Computed values

Q: What does DFT (PBEsol) give for rock-salt ThC in Fm-3m?
A: The calculated VBM–CBM gap is 0.00 eV.
Measurements on it find a band gap of 0 eV (a metal, no gap).

Task: estimate the LDA result for P in Si(001) (strain +1%, Δμ_As = −0.57 eV).
Answer: surface formation energy 1.05 J/m², threshold chemical potential for clearing -0.913 eV, average surface stress f 1.95 N/m and distance in Δμ to the closest phase boundary 0.34 eV

Task: estimate the r2SCAN meta-GGA result for Ca2MgTeO6 in R-3.
Answer: heat of formation -2.53 eV per atom

Task: estimate the r2SCAN meta-GGA result for the (110) surface of LuYHg2 in Fm-3m.
Answer: work function Φ 3.73 eV